First-principles data

Within r2SCAN+U+rVV10, CaCo2Mn4O12 in P1 is found to have a gap slope with pressure of -17.2 meV/GPa, a computed gap slope with log volume of 1.21 eV, a computed least direct gap slope with log volume of 1.19 eV, a log moment slope with log volume of 0.22 and a hydrostatic bulk modulus of 70.0 GPa.
K₂B₁₂H₁₂ (potassium dodecahydrododecaborate) in #202 was studied in r²SCAN, where its gap slope with pressure equals 129 meV/GPa, its computed gap slope with log volume equals -1.70 eV, its computed least direct gap slope with log volume equals -2.55 eV and its hydrostatic bulk modulus equals 13.2 GPa.
RuCa₂P₄ in #14 was studied in r²SCAN, where its gap slope with pressure equals -24.5 meV/GPa, its computed gap slope with log volume equals 2.18 eV, its computed least direct gap slope with log volume equals 1.55 eV and its hydrostatic bulk modulus equals 88.9 GPa.
Within r²SCAN, Y₃O₃Se in #148 is found to have a gap slope with pressure of 28.5 meV/GPa, a computed gap slope with log volume of -3.00 eV, a computed least direct gap slope with log volume of -2.70 eV and a hydrostatic bulk modulus of 105 GPa.
Within r2SCAN+rVV10, FeIn2S4 in I-42m is found to have a gap slope with pressure of 40.5 meV/GPa, a computed gap slope with log volume of -1.56 eV, a computed least direct gap slope with log volume of -1.65 eV, a log moment slope with log volume of 0.04 and a hydrostatic bulk modulus of 38.6 GPa.
Within r2SCAN+rVV10, C₁₆H₇CuN₉ in #2 is found to have a gap slope with pressure of 105 meV/GPa, a computed gap slope with log volume of -1.26 eV, a computed least direct gap slope with log volume of -1.30 eV and a hydrostatic bulk modulus of 12.0 GPa.
Within r2SCAN+rVV10, NbS2F2 in P-1 is found to have a gap slope with pressure of -21.4 meV/GPa, a computed gap slope with log volume of 0.62 eV, a computed least direct gap slope with log volume of 0.74 eV and a hydrostatic bulk modulus of 29.1 GPa.
Within r2SCAN+U, CrVO4-type vanadium(III) phosphate is found to have a gap slope with pressure of -6.5 meV/GPa, a computed gap slope with log volume of 0.71 eV, a computed least direct gap slope with log volume of 0.85 eV, a log moment slope with log volume of 0.17 and a hydrostatic bulk modulus of 109 GPa.
Within r²SCAN, RuAsSe in #4 is found to have a gap slope with pressure of 8.9 meV/GPa, a computed gap slope with log volume of -1.30 eV, a computed least direct gap slope with log volume of -1.01 eV and a hydrostatic bulk modulus of 146 GPa.
Within r2SCAN+rVV10, C₁₂H₁₂CdO₆ in #20 is found to have a gap slope with pressure of -172 meV/GPa, a computed gap slope with log volume of 2.62 eV, a computed least direct gap slope with log volume of 2.49 eV and a hydrostatic bulk modulus of 15.3 GPa.
Within r2SCAN+rVV10, BiCa₂Ba₂SbO in #107 is found to have a gap slope with pressure of -57.3 meV/GPa, a computed gap slope with log volume of 2.49 eV, a computed least direct gap slope with log volume of 2.49 eV and a hydrostatic bulk modulus of 43.5 GPa.
C₁₈H₁₈Cl₂N₂O₂ in #2 was studied in r2SCAN+rVV10, where its gap slope with pressure equals -270 meV/GPa, its computed gap slope with log volume equals 3.34 eV, its computed least direct gap slope with log volume equals 1.94 eV and its hydrostatic bulk modulus equals 12.4 GPa.
Within r2SCAN+rVV10, C₁₂H₈CaN₂O₆ in #14 is found to have a gap slope with pressure of -36.7 meV/GPa, a computed gap slope with log volume of 0.82 eV, a computed least direct gap slope with log volume of 0.82 eV and a hydrostatic bulk modulus of 22.4 GPa.
Within r2SCAN+rVV10, C₂₄H₂₈Co₂ in #2 is found to have a gap slope with pressure of -4.4 meV/GPa, a computed gap slope with log volume of 0.05 eV, a computed least direct gap slope with log volume of 0.09 eV and a hydrostatic bulk modulus of 10.9 GPa.
Within r²SCAN, Lu₂GeO₅ in #14 is found to have a gap slope with pressure of 16.9 meV/GPa, a computed gap slope with log volume of -2.13 eV, a computed least direct gap slope with log volume of -1.87 eV and a hydrostatic bulk modulus of 126 GPa.
Within r2SCAN+rVV10, Ca₃SrBa₂Te₆ in #12 is found to have a gap slope with pressure of -68.4 meV/GPa, a computed gap slope with log volume of 2.55 eV, a computed least direct gap slope with log volume of 2.30 eV and a hydrostatic bulk modulus of 37.3 GPa.
WNiMg₂O₆ in #14 was studied in r2SCAN+U, where its gap slope with pressure equals -12.6 meV/GPa, its computed gap slope with log volume equals 2.07 eV, its log moment slope with log volume equals 0.04 and its hydrostatic bulk modulus equals 165 GPa.
Pr₂OSe₂ in #14 was studied in r²SCAN (remark: 4f levels left out), where its gap slope with pressure equals -15.0 meV/GPa, its computed gap slope with log volume equals 1.15 eV, its computed least direct gap slope with log volume equals 1.56 eV and its hydrostatic bulk modulus equals 76.7 GPa.
Sr₄N₂Se in #63 was studied in r²SCAN, where its gap slope with pressure equals 19.7 meV/GPa, its computed gap slope with log volume equals -1.06 eV, its computed least direct gap slope with log volume equals -1.64 eV and its hydrostatic bulk modulus equals 53.7 GPa.
Within r2SCAN+rVV10, Mg2Ga2Se3S2 in P-3m1 is found to have a gap slope with pressure of 73.0 meV/GPa, a computed gap slope with log volume of -2.84 eV, a computed least direct gap slope with log volume of -2.84 eV and a hydrostatic bulk modulus of 38.8 GPa.
Within r2SCAN+rVV10, C₁₆H₁₅AgN₄O₃S in #2 is found to have a gap slope with pressure of -148 meV/GPa, a computed gap slope with log volume of 1.58 eV, a computed least direct gap slope with log volume of 1.49 eV and a hydrostatic bulk modulus of 10.7 GPa.
Within r²SCAN, BaK₂S₁₂O₁₂ in #13 is found to have a gap slope with pressure of -77.8 meV/GPa, a computed gap slope with log volume of 1.14 eV, a computed least direct gap slope with log volume of 1.06 eV and a hydrostatic bulk modulus of 14.7 GPa.
ScLaO₂Te in #63 was studied in r²SCAN, where its gap slope with pressure equals 24.9 meV/GPa, its computed gap slope with log volume equals -1.86 eV, its computed least direct gap slope with log volume equals -1.60 eV and its hydrostatic bulk modulus equals 74.5 GPa.
Ta₂CaLi₂O₇ in #139 was studied in r²SCAN, where its gap slope with pressure equals 5.1 meV/GPa, its computed gap slope with log volume equals -0.51 eV, its computed least direct gap slope with log volume equals 0.45 eV and its hydrostatic bulk modulus equals 100 GPa.